Computed values

aqueous-phase Si–N bond scission via acidic hydrolysis with H₃O⁺ at the Si(OH)₂-NH site of a Si(OH)₂NH(SiH₂NH)₃ ring cluster representing silicon nitride, extra explicit waters: 3, etchant: 1 M, mechanism: associative | PBE0-D3(BJ)/SMD//B3LYP-D4 (remark: this method missed its lab check; the change with temperature is unreliable; ωB97M-V's Si-N barriers are far below those from measured etch rates) | log10 of the pseudo-first-order Eyring rate constant per bond in s⁻¹ at 80 °C and 1 mol/L etchant: 4.7 | log10 of the pseudo-first-order Eyring rate constant per bond in s⁻¹ at 160 °C and 1 mol/L etchant: 4.2
reaction Co(iPr-dad)2(g) + 2 SiH4(g) → CoSi2(s) + 8/3 CH3CCH(g) + 2 CH3CN(g) + C2H4(g) + 2 HCN(g) + 26/3 H2(g), iPr-dad: 1,4-diisopropyl-1,4-diazabutadiene | rev-vdW-DF2 (remark: this method missed its lab check, putting depositions too far uphill) | electronic energy change of the reaction, ΔE: 10.66 eV | free energy of reaction, ΔGr, at 200 °C and a partial pressure of 1 bar for each gas: -0.45 eV | free energy of reaction, ΔGr, at 300 °C and a partial pressure of 1 bar for each gas: -2.39 eV | free energy of reaction, ΔGr, at 400 °C and a partial pressure of 1 bar for each gas: -4.35 eV